1. AlN(10-10) with one NH2 on each surface Al atom and one H on each surface N atom, surface N atom (bonded to 3 Al, and to Zn of the adsorbate; 1.8 Å below the adsorbate-free surface's top heavy atom) beside the adsorbed product of the step N-H* + ZnEt2 → N-ZnEt* + C2H6, coverage 1.08 per nm²: PBEsol ΔSCF on r2SCAN+rVV10 geometries (remark: its lab check passed, but had no case like this; the product may have lower forms) binding energy Eb of the nitrogen 1s level with respect to the vacuum level of the surface without adsorbates (calibrated to one measured line) 400.83 eV, EB(N 1s) − EB(substrate N 1s) -0.12 eV
2. reaction 1/3 ScSi(s) + SiH3Cl(g) → 1/3 ScCl3(s) + 4/3 Si(s) + 3/2 H2(g): optB88-vdW//rev-vdW-DF2 (remark: not checked against measurements) electronic contribution to the reaction energy -1.24 eV, Gibbs reaction energy at 200 °C, all gases at 1 bar each -1.34 eV, Gibbs reaction energy at 300 °C, all gases at 1 bar each -1.36 eV, Gibbs reaction energy at 400 °C, all gases at 1 bar each -1.38 eV
3. wurtzite GaN (P63mc), Ca_Ga-B_Ga pair, charge 0, spin 1/2, about Cs symmetry, nucleus: N with 4 Ga at 1.94 to 1.95 Å, 2.99 Å from the atom with the most spin, mean of 2 alike: PBEsol on HSE06 geometries isotropic hyperfine parameter A_iso of ¹⁴N 3.30 MHz, nitrogen-14 anisotropic hyperfine parameter (A∥ − a)/2 3.41 MHz, site spin magnetisation (Voronoi-cell integration) 0.064 electrons
4. hexagonal ZnO (P63mc) in which H substitutes for 1.39% of the O (dopant concentration 5.9×10²⁰ cm⁻³), periodic array of neutral dopants, at the undoped r2SCAN lattice, no spin-orbit coupling: TASK on r2SCAN geometries (remark: the same calculation in HSE06 missed its lab check) calculated electron-induced band gap change in the pristine host (jellium model, equal carrier density) -0.029 eV, optical band gap widening (undoped host, same electron concentration, jellium background) 0.857 eV, optical effective mass of the undoped host with the same number of electrons added in a jellium background 0.397 m_0, unscreened plasma energy Ep of the undoped host with an equal conduction-electron density on a uniform positive background 1.43 eV
5. SiO2/Si0.5Ge0.5(001) stack with the Si0.5Ge0.5 coherently strained to silicon, Si atom (bonded to 1 O at 1.67 Å, 1 Si at 2.38 Å and 1 Ge at 2.43 Å; 1.4 Å from the defect's centre; 0.6 Å into the Si0.5Ge0.5 from the interface) at an O vacancy (charge 0; 0.2 Å into the Si0.5Ge0.5 from the interface) in a stack: PBEsol ΔSCF on HSE06 geometries (remark: atoms' shifts narrowly missed their lab check; one small model of the interface; the alloy is an ordered stand-in; the frozen core made Si's shifts 12% too large in test molecules) Si 2p CLS vs. the mean BE in the defect-free Si0.5Ge0.5 interior 1.17 eV, initial-state term of the Si 2p XPS chemical shift, measured from the mean peak position within the Si0.5Ge0.5 layer of the defect-free model 1.05 eV, screening contribution to the Si 2p core-level shift, referenced to the average inside the Si0.5Ge0.5 without the defect 0.12 eV
6. breakup of the free negative ion SbCl2(NiPr2)⁻ into SbCl(NiPr2)⁻ and Cl fragments: ωB97M-V//ωB97X-D3(BJ) (remark: not checked against measurements) dissociation energy at 0 K 3.31 eV
7. Cu (Fm-3m), free-standing 1.14 nm thick (110) film, 9 atomic layers, with 5.5 H atoms/nm² adsorbed in an ordered layer on the top face: PBEsol on rescaled r2SCAN geometries (remark: this method missed its lab check on elements' work functions) electron work function W, mean of the top and bottom sides 4.78 eV
8. one excess Sn atom in amorphous Si-rich silicon nitride (SiN) hydrogenated to 13 at.% H, charge 0, mean over cells' lowest sites: r²SCAN (remark: this method missed its lab check; the glass is a bond-switching model) minimum interatomic distance to Sn 2.13 Å
9. fluorine-assisted abstraction NH3* + F* → NH2* + HF* on Ir(211) precovered with 12.8 F per nm², 1.09 nm² cell: rev-vdW-DF2 d(N–H) at the transition state for the bond being cleaved 2.07 Å, H-F separation at the saddle point for the nascent bond 0.97 Å, absolute value of the transition-state imaginary frequency, frozen slab 499 cm-1, q_ads(TS), net Bader charge 0.04 e, ΔE_ZPE‡ for the forward reaction -0.15 eV
10. β-Ga2O3 (C2/m), Mo on Ga's site, charge +2, spin 1/2, on the Ga site with 6 O at a mean 2.00 Å, about Cs symmetry, nucleus: Ga with 4 O at 1.82 to 1.91 Å, 3.52 Å from the atom with the most spin, mean of 2 alike: DD-PBE0 on HSE06 geometries nuclear quadrupole coupling constant (NQCC) of gallium-69 24.2 MHz, site spin magnetisation (Voronoi-cell integration) 0.001 electrons
11. adsorbate-free monoclinic ZrO2(001) surface, ordered monolayer of the alcohol C10H5F17O (R-OH → RO* + H*, R = 1H,1H,2H,2H-perfluorodecyl, H* on a surface anion), 1.86 molecules per nm², 1 per cell: rev-vdW-DF2 (remark: not checked against measurements; the surface may rebuild to a lower form; the reference surface relaxed to a lower form) grafting energy per molecule from the vapour onto the ungrafted surface (favourable when negative) -2.82 eV, reaction energy per unit area relative to the uncoated surface and gas-phase molecules (negative = favorable) -5.3 eV/nm²
12. α-cristobalite SiO2(101) with 4.9 single silanols per nm², band of the Hf-Cl stretch of Cl bonded to Hf (one mode per cell) at the reacting site after the step Zn-O-H* + HfCl4 → Zn-O-HfCl3* + HCl (earlier: ZnMe2 binds at O-H and loses Me as CH4, then H2O replaces the grafted group's Me with OH, releasing CH4), 1.6 nm² cell: r2SCAN+rVV10 (remark: the product may have lower forms) mean internuclear distance r of the bonds taking part in the stretch 2.362 Å, Cartesian interatomic force constant along the bond 13.0 eV/Å²
13. Co (Fm-3m), Mn-N pair (Mn on Co's site and interstitial N), 108-site supercell, 3.07 Å apart, sharing 3 host neighbours, N beside 6 Co: r²SCAN excess relaxation volume of the pair over the two separated defects combined 0.0 Å3, max. displacement of a matrix atom 0.12 Å, q_Bader(Mn) 0.51 e, minimum Mn-Co distance 2.51 Å, offset Δr(Mn) from the lattice site 0.03 Å, q_Bader(N) -1.21 e
14. (100)-oriented AlSb surface (F-43m), 18.5 Å slab, with a stepped cut in a cell of 6.18 × 6.18 Å: r²SCAN (remark: the clean faces are a reconstruction, which may need heat to form; may depend on the slab's thickness; may be a surface state) ionisation potential (vacuum level minus highest occupied level) 5.14 eV
15. single Ag atom adsorbed on W(110) at a biaxial strain of −1.5%: transition-state theory on PBEsol with r2SCAN+rVV10's prefactor (remark: not checked against measurements) jump rate per path along the easiest diffusion direction at 25 °C 1.5e+08 s⁻¹, jump rate per path along the easiest diffusion direction at 100 °C 7.8e+08 s⁻¹, jump rate per path along the easiest diffusion direction at 250 °C 5.2e+09 s⁻¹, jump rate per path along the easiest diffusion direction at 400 °C 1.5e+10 s⁻¹
16. antiparallel bilayer in AbC BaC stacking made of CdI2-type ZnCl2 lying on HfS2, sites lettered from the bottom, anions in capitals, strained to a common lattice: LDA (remark: not checked against measurements) stacking energy with respect to AbC AcB 11.69 meV per unit cell, vdW gap d_vdW (atomic plane to atomic plane) 2.988 Å, dipole potential step (upper vacuum relative to lower vacuum) 64.9 mV, wavenumber of the rigid-layer shear mode 13.2 cm-1, interlayer breathing mode of rigid layers 33.8 cm-1
17. hydroxylated α-Al2O3(0001) surface with 15.3 bridging OH groups per nm², C atom (in a molecule with no bond to the surface; bonded to 2 O and C) of intact adsorbed EtCOOH, coverage 0.73 per nm²: HSE06 ΔSCF on r2SCAN+rVV10 geometries (remark: not checked against measurements; less sure, as electrons probably drifted into a level that the hole pulls down) core-level C 1s binding-energy shift relative to C bonded to 2 O and C in gaseous EtCOOH -1.48 eV
18. (CH3)2NNH2 adsorbed on Mo(110) already carrying 10.7 CO adsorbates per square nanometre, 1.12 nm² cell: optB88-vdW//rev-vdW-DF2 (remark: the same calculation in rev-vdW-DF2 missed its lab check on clean surfaces) adsorption energy ΔE_ads (exothermic negative) -0.88 eV, shift in adsorption energy vs. the clean surface (positive if weaker) 0.93 eV
19. FeSi2 (P4/mmm), antisite disorder, long-range order parameter 0.74, where 1 is ordered and 0 random, begun with parallel moments: GGA-PBEsol (remark: not fully relaxed) typical nearest-neighbour Fe–Fe separation 2.58 Å, typical separation of Fe from its nearest Si neighbour 2.27 Å, typical nearest-neighbour Si–Si separation 2.36 Å
20. rhombohedral LaAlO3 (R-3c), vacancy of La next to interstitial H, charge -2, C2 symmetry, local vibrational mode: the 2nd highest of 2, a bend or wag of H across its bond to O: r²SCAN vibrational frequency in the harmonic approximation 972 cm-1, harmonic vibrational frequency with ¹⁸O substituted for ¹⁶O at an O site 0.97 Å from the defect H atom 969 cm-1
21. clean Si(100)-p(2×2) surface with asymmetric dimers, C atom (bonded to 3 H and C) of intact adsorbed EtNH2, coverage 0.85 per nm²: r2SCAN on r2SCAN+rVV10 geometries Bader effective charge of carbon in the ground state 0.04 e, q_Bader(C) with the core hole (hole charge included) -1.11 e, change in adsorbate Bader electron population from the ground state to the core-hole state (overestimates electron transfer) 0.15
22. rock salt Al0.67Sc0.33N with As on 8.33% of the anion sites, stress-free, one quasi-random Al32Sc16N44As4 cell: HSE06 on r2SCAN+rVV10 geometries (remark: not checked against measurements) VBM relative to wurtzite, aligned at the anions 1.23 eV, lowest unoccupied level relative to that of the wurtzite phase, aligned at the anions -0.36 eV
23. Si2N2O (Cmc21), F_O-F_O pair, charge -1, spin 1/2, about Cs symmetry, nucleus: O with 2 Si at 1.63 to 1.64 Å, 3.86 Å from the atom with the most spin, mean of 2 alike: HSE (remark: this charge is never the stable one) isotropic hyperfine parameter a for ¹⁷O -4.54 MHz, anisotropic ¹⁷O hyperfine coupling constant b (A∥ = a + 2b) -0.26 MHz, ¹⁷O quadrupole coupling constant -5.59 MHz, quadrupolar asymmetry parameter ηQ 0.07, site spin magnetisation (Voronoi-cell integration) 0.002 electrons, net p-electron spin within the atom's projector augmented-wave sphere 0.001 electrons
24. SiGe (F-43m) at a substitutional Cd doping level of 3.7×10²⁰ cm⁻³ (Si-site dopant fraction x = 1.56%), ordered alloy, periodic array of neutral dopants, at the undoped r2SCAN lattice, no spin-orbit coupling: TASK on r2SCAN geometries (remark: not checked against measurements; its carriers are neither clearly free nor bound) spin magnetic moment per dopant atom 0.50 μ_B, atom-resolved magnetic moment M(Cd) 0.04 μ_B, magnetic moment on the atoms neighboring Cd 0.12 μ_B